Relaxed structures from a DFT study of the step O-MoCl4* + AlMe3 → O-MoMeCl3* + AlMe2Cl (earlier: MoCl5 binds at O-H and loses Cl as HCl) on α-cristobalite SiO2(101) with 4.9 single silanols per nm²

They can include metastable forms, forms that only their symmetry keeps from distorting, and reference structures, such as a clean host or a free molecule. Many lattices were held, and may come from another functional. Learned potentials proposed many of the starting structures, and made any amorphous part.

A slab (1 C, 3 Cl, 18 H, 1 Mo, 64 O and 32 Si atoms, net moment 1 μB), relaxed in r2SCAN+rVV10 with the first 40 atoms held:
119
Lattice="12.8567 0 0 -2.0524 12.6918 0 0 0 22" pbc="T T F"
H 7.08 2.814 4.75
H 3.353 5.987 4.75
H -0.375 9.16 4.75
H 8.755 12.333 4.75
H 1.73 0.184 5.224
H 10.859 3.357 5.224
H 7.132 6.53 5.224
H 3.405 9.703 5.224
O 5.86 1.102 6.082
Si 6.589 2.542 6.105
O 2.133 4.275 6.082
Si 2.862 5.715 6.105
O 11.262 7.448 6.082
Si -0.866 8.888 6.105
O 7.535 10.621 6.082
Si 8.264 12.061 6.105
O 9.266 0.518 6.524
O 5.539 3.691 6.524
O 1.812 6.864 6.524
O 10.942 10.037 6.524
Si 2.254 0.294 6.593
O 0 2.816 6.648
Si 11.383 3.467 6.593
O 9.129 5.989 6.648
Si 7.656 6.64 6.593
O 5.402 9.162 6.648
Si 3.929 9.813 6.593
O 1.675 12.335 6.648
O 2.383 1.84 7.04
O 11.512 5.013 7.04
O 7.785 8.186 7.04
O 4.058 11.358 7.04
Si 5.232 0.017 7.095
Si 1.505 3.19 7.095
Si 10.634 6.363 7.095
Si 6.907 9.536 7.095
O 7.806 2.577 7.164
O 4.078 5.75 7.164
O 0.351 8.923 7.164
O 9.48 12.096 7.164
Si 9.107 1.719 7.604
O 10.409 2.675 7.616
Si 5.378 4.893 7.607
O 6.681 5.848 7.616
Si 1.647 8.063 7.598
O 2.95 9.021 7.62
Si 10.778 11.241 7.596
O -0.768 12.188 7.619
O 5.249 0.635 8.592
O 1.541 3.835 8.57
O 10.65 7.008 8.574
O 6.953 10.16 8.58
O 8.929 1.135 9.1
O 5.184 4.335 9.111
O 1.421 7.473 9.085
O 10.555 10.678 9.09
O 0.153 2.114 9.978
Si 0.896 3.553 10.016
O 9.266 5.317 10.017
Si 10.022 6.749 10.038
O 5.487 8.502 10.002
Si 6.309 9.899 10.031
Si 4.646 0.403 10.067
O 1.812 11.664 10.064
O 3.619 1.587 10.441
O -0.151 4.729 10.37
O 8.995 7.938 10.405
O 5.299 11.114 10.365
Si 9.448 1.336 10.624
Si 5.704 4.525 10.637
Si 1.956 7.611 10.604
Si 11.074 10.85 10.609
O 3.434 7 10.749
O -0.31 10.179 10.737
O 10.926 0.715 10.826
O 7.174 3.891 10.816
O 9.561 2.897 11.008
O 2.079 9.184 11.012
Si 1.219 10.534 11.034
O -1.596 12.399 11.036
Si 12.466 1.088 11.116
O 2.068 3.593 11.126
Si 8.711 4.268 11.129
O 5.816 6.083 11.057
O 11.216 6.771 11.129
Si 4.95 7.443 11.112
O 5.822 0.398 11.173
O 7.454 9.887 11.166
Si 3.387 2.76 11.546
Si -0.361 5.865 11.51
Si 5.104 12.229 11.52
O 8.416 0.547 11.588
O 4.676 3.732 11.602
O 0.941 6.832 11.587
Si 8.799 9.068 11.559
O 10.053 10.089 11.584
O -0.209 1.788 12.576
O 8.829 4.91 12.612
O 5.111 8.067 12.6
O 1.361 11.141 12.579
H 4.994 9.016 12.739
O -0.708 5.166 12.935
O 4.899 11.403 12.904
H 0.65 1.683 13.008
O 3.008 2.142 12.994
H 9.714 5.07 12.963
O 8.703 8.437 13.039
H -0.404 4.26 13.069
H 8.005 7.797 13.211
H 3.678 1.721 13.553
H 4.42 11.844 13.621
Cl -0.71 9.682 14.265
Mo 0.936 11.264 14.321
Cl 4.733 0.131 14.818
Cl 1.554 0.021 15.312
H 1.772 8.918 15.332
H 3.082 10.161 15.522
C 2.013 9.957 15.555
H 1.627 10.212 16.553

A slab (1 C, 3 Cl, 18 H, 1 Mo, 64 O and 32 Si atoms, net moment 1 μB), relaxed in rev-vdW-DF2 with the first 40 atoms held:
119
Lattice="12.8567 0 0 -2.0524 12.6918 0 0 0 22" pbc="T T F"
H 7.08 2.814 4.75
H 3.353 5.987 4.75
H -0.375 9.16 4.75
H 8.755 12.333 4.75
H 1.73 0.184 5.224
H 10.859 3.357 5.224
H 7.132 6.53 5.224
H 3.405 9.703 5.224
O 5.86 1.102 6.082
Si 6.589 2.542 6.105
O 2.133 4.275 6.082
Si 2.862 5.715 6.105
O 11.262 7.448 6.082
Si -0.866 8.888 6.105
O 7.535 10.621 6.082
Si 8.264 12.061 6.105
O 9.266 0.518 6.524
O 5.539 3.691 6.524
O 1.812 6.864 6.524
O 10.942 10.037 6.524
Si 2.254 0.294 6.593
O 0 2.816 6.648
Si 11.383 3.467 6.593
O 9.129 5.989 6.648
Si 7.656 6.64 6.593
O 5.402 9.162 6.648
Si 3.929 9.813 6.593
O 1.675 12.335 6.648
O 2.383 1.84 7.04
O 11.512 5.013 7.04
O 7.785 8.186 7.04
O 4.058 11.358 7.04
Si 5.232 0.017 7.095
Si 1.505 3.19 7.095
Si 10.634 6.363 7.095
Si 6.907 9.536 7.095
O 7.806 2.577 7.164
O 4.078 5.75 7.164
O 0.351 8.923 7.164
O 9.48 12.096 7.164
Si 9.109 1.713 7.627
O 10.419 2.676 7.647
Si 5.379 4.888 7.629
O 6.691 5.849 7.648
Si 1.649 8.058 7.62
Si 10.778 11.236 7.617
O 2.959 9.023 7.652
O -0.759 12.188 7.65
O 5.25 0.645 8.604
O 1.544 3.849 8.579
O 10.648 7.018 8.586
O 6.955 10.173 8.59
O 8.924 1.113 9.129
O 5.171 4.318 9.141
O 1.408 7.455 9.114
O 10.532 10.66 9.116
O 0.156 2.101 9.991
Si 0.885 3.561 10.031
O 9.261 5.311 10.046
O 5.487 8.49 10.02
Si 6.299 9.908 10.048
Si 4.635 0.409 10.087
Si 10.01 6.759 10.06
O 1.811 11.651 10.083
O -0.188 4.734 10.378
O 8.964 7.95 10.423
O 5.263 11.121 10.374
O 3.583 1.589 10.457
Si 1.964 7.585 10.641
Si 11.082 10.827 10.639
Si 9.461 1.313 10.663
Si 5.713 4.503 10.676
O -0.303 10.117 10.745
O 7.184 3.837 10.846
O 3.447 6.948 10.777
O 10.942 0.666 10.869
O 9.607 2.885 11.044
O 5.859 6.069 11.101
Si 4.964 7.426 11.15
O 2.12 9.167 11.056
Si 1.226 10.511 11.064
O -1.547 12.383 11.068
O 5.807 0.426 11.218
Si 12.489 1.072 11.154
O 2.053 3.627 11.163
Si 8.724 4.249 11.173
O 11.207 6.807 11.167
O 7.442 9.926 11.204
Si -0.382 5.862 11.547
O 8.42 0.536 11.646
Si 3.365 2.761 11.585
O 0.946 6.812 11.647
Si 8.78 9.075 11.603
O 10.061 10.082 11.647
Si 5.086 12.226 11.559
O 4.677 3.72 11.663
O -0.179 1.784 12.622
O 1.334 11.122 12.623
O 8.826 4.886 12.672
O 5.121 8.059 12.651
H 4.969 9.014 12.787
O 4.867 11.377 12.944
H 0.717 1.729 13.015
O 2.951 2.131 13.036
H 9.722 5.049 13.026
O -0.76 5.142 12.971
H -0.453 4.225 13.098
O 8.664 8.433 13.091
H 7.9 7.859 13.274
H 3.616 1.679 13.596
H 4.373 11.823 13.664
Cl -0.648 9.534 14.322
Mo 0.936 11.181 14.386
Cl 4.695 0.103 14.865
H 1.94 8.83 15.243
Cl -0.515 12.552 15.464
C 2.094 9.871 15.557
H 3.154 10.153 15.577
H 1.66 10.006 16.567

A slab (1 C, 3 Cl, 18 H, 1 Mo, 64 O and 32 Si atoms, net moment 1 μB), relaxed in PBEsol with the first 40 atoms held:
119
Lattice="12.8567 0 0 -2.0524 12.6918 0 0 0 22" pbc="T T F"
H 7.08 2.814 4.75
H 3.353 5.987 4.75
H -0.375 9.16 4.75
H 8.755 12.333 4.75
H 1.73 0.184 5.224
H 10.859 3.357 5.224
H 7.132 6.53 5.224
H 3.405 9.703 5.224
O 5.86 1.102 6.082
Si 6.589 2.542 6.105
O 2.133 4.275 6.082
Si 2.862 5.715 6.105
O 11.262 7.448 6.082
Si -0.866 8.888 6.105
O 7.535 10.621 6.082
Si 8.264 12.061 6.105
O 9.266 0.518 6.524
O 5.539 3.691 6.524
O 1.812 6.864 6.524
O 10.942 10.037 6.524
Si 2.254 0.294 6.593
O 0 2.816 6.648
Si 11.383 3.467 6.593
O 9.129 5.989 6.648
Si 7.656 6.64 6.593
O 5.402 9.162 6.648
Si 3.929 9.813 6.593
O 1.675 12.335 6.648
O 2.383 1.84 7.04
O 11.512 5.013 7.04
O 7.785 8.186 7.04
O 4.058 11.358 7.04
Si 5.232 0.017 7.095
Si 1.505 3.19 7.095
Si 10.634 6.363 7.095
Si 6.907 9.536 7.095
O 7.806 2.577 7.164
O 4.078 5.75 7.164
O 0.351 8.923 7.164
O 9.48 12.096 7.164
Si 9.112 1.716 7.621
O 10.416 2.678 7.635
Si 5.381 4.892 7.625
O 6.689 5.85 7.635
Si 1.649 8.06 7.614
O 2.956 9.023 7.64
Si 10.781 11.24 7.61
O -0.76 12.188 7.639
O 5.227 0.611 8.613
O 1.556 3.852 8.571
O 10.649 7.01 8.585
O 6.952 10.157 8.593
O 8.947 1.134 9.13
O 5.195 4.35 9.148
O 1.412 7.477 9.113
O 10.549 10.687 9.118
O 0.168 2.112 9.97
Si 0.894 3.567 10.016
O 9.226 5.341 10.039
O 5.451 8.525 10.035
Si 4.648 0.42 10.114
Si 10.011 6.765 10.055
Si 6.3 9.915 10.055
O 1.807 11.681 10.204
O -0.181 4.734 10.348
O 8.995 7.975 10.417
O 5.3 11.153 10.379
O 3.621 1.621 10.468
Si 1.938 7.602 10.646
Si 11.065 10.87 10.647
Si 9.462 1.358 10.665
Si 5.698 4.556 10.691
O 3.422 6.983 10.796
O -0.327 10.165 10.791
O 10.946 0.744 10.908
O 7.164 3.907 10.914
O 9.572 2.927 11.038
O 2.055 3.64 11.146
O 5.824 6.118 11.119
O 2.07 9.173 11.083
Si 1.198 10.524 11.14
O -1.572 12.42 11.081
O 5.848 0.461 11.205
Si 12.499 1.123 11.161
Si 8.713 4.298 11.188
O 11.202 6.784 11.161
Si 4.929 7.472 11.17
O 7.438 9.907 11.208
Si -0.386 5.842 11.527
O 8.441 0.565 11.648
Si 3.369 2.791 11.581
O 0.925 6.806 11.634
Si 8.792 9.085 11.599
O 10.037 10.129 11.644
Si 5.113 12.255 11.557
O 4.657 3.772 11.666
O -0.119 1.863 12.605
O 8.892 4.938 12.675
O 5.074 8.109 12.662
O 1.293 11.049 12.728
H 4.986 9.075 12.78
H 0.804 1.841 12.943
O -0.764 5.095 12.933
O 4.879 11.424 12.944
O 2.933 2.171 13.026
H -0.488 4.159 13.009
H 9.816 5.058 12.98
O 8.705 8.444 13.084
H 8.048 7.743 13.234
H 3.582 1.683 13.582
H 4.34 11.877 13.632
Mo 0.975 11.267 14.483
Cl -0.599 9.651 14.695
Cl 4.739 0.208 14.757
Cl 1.651 0.039 15.502
H 2.004 9.016 15.525
C 2.18 10.086 15.71
H 3.243 10.36 15.654
H 1.794 10.336 16.721
